tetragonal CsRbFCl (P4mm, #99), (110)-oriented surface, 12.6 Å film by LDA => electron affinity 1.33 eV
TiSnS4, 2D sheet by LDA => E_vac − E_F 6.41 eV